First-principles data

Q: What does HSE06 at r²SCAN's lattice give for vanadium substituting for Si complexed with F substituting for C in 4H-silicon carbide (P63mc) (4H polytype, charge state +3, point group Cs)?
A: The d_min(F–Si) at the defect is 1.823 angstrom.